## Fe$_{13}$Ge$_3$ (Pm-3m)
r2SCAN meta-GGA results
mean linear thermal expansion (100 K): 7.5 ppm/K
mean linear thermal expansion (200 K): 11.5 ppm/K
mean linear thermal expansion (300 K): 12.6 ppm/K
mean linear thermal expansion (400 K): 13.0 ppm/K
mean linear thermal expansion (500 K): 13.1 ppm/K
mean linear thermal expansion (700 K): 13.2 ppm/K

## double perovskite CoMnO$_6$Y$_2$
r2SCAN+U results
mean linear thermal expansion (1000 K): 9.9 ppm/K
mean linear thermal expansion (1300 K): 10.0 ppm/K

## LaRu2Al2B (P4/mmm)
r2SCAN meta-GGA results
mean linear thermal expansion (1000 K): 8.4 ppm/K
mean linear thermal expansion (1300 K): 8.5 ppm/K

## ordered In$_{0.5}$Al$_{0.5}$Sb (I-42d)
r2SCAN+rVV10 results
mean linear thermal expansion (1000 K): 5.6 ppm/K
mean linear thermal expansion (1300 K): 5.6 ppm/K

## mackinawite (iron(II) sulfide) (P4/nmm)
r2SCAN+rVV10 results
mean linear thermal expansion (100 K): 8.0 ppm/K
mean linear thermal expansion (200 K): 11.7 ppm/K
mean linear thermal expansion (300 K): 12.9 ppm/K
mean linear thermal expansion (400 K): 13.5 ppm/K
mean linear thermal expansion (500 K): 13.7 ppm/K
mean linear thermal expansion (700 K): 14.0 ppm/K
experiment: FeS (phase not stated): linear thermal expansion coefficient = 22.1 10⁻⁶/K (293 to 1273 K)

## CuAu-ordered GaAs$_{0.5}$P$_{0.5}$
r2SCAN meta-GGA results
mean linear thermal expansion (100 K): 2.2 ppm/K
mean linear thermal expansion (200 K): 4.9 ppm/K
mean linear thermal expansion (300 K): 5.9 ppm/K
mean linear thermal expansion (400 K): 6.3 ppm/K
mean linear thermal expansion (500 K): 6.5 ppm/K
mean linear thermal expansion (700 K): 6.7 ppm/K
experiment: GaAs0.5P0.5 (alloy, F-43m): linear thermal expansion coefficient = 5.91 10⁻⁶/K (lattice constant measurements)

## CrB-type ScSi (Cmcm)
r2SCAN meta-GGA results
mean linear thermal expansion (100 K): 4.0 ppm/K
mean linear thermal expansion (200 K): 8.0 ppm/K
mean linear thermal expansion (300 K): 9.3 ppm/K
mean linear thermal expansion (400 K): 9.9 ppm/K
mean linear thermal expansion (500 K): 10.2 ppm/K
mean linear thermal expansion (700 K): 10.5 ppm/K
experiment: linear thermal expansion coefficient = 9.4 10⁻⁶/K (293 to 853 K)

## ordered Mg$_{0.25}$Zn$_{0.75}$Se (I-42m)
r2SCAN meta-GGA results
mean linear thermal expansion (100 K): 3.3 ppm/K
mean linear thermal expansion (200 K): 6.5 ppm/K
mean linear thermal expansion (300 K): 7.4 ppm/K
mean linear thermal expansion (400 K): 7.7 ppm/K
mean linear thermal expansion (500 K): 7.9 ppm/K
mean linear thermal expansion (700 K): 8.0 ppm/K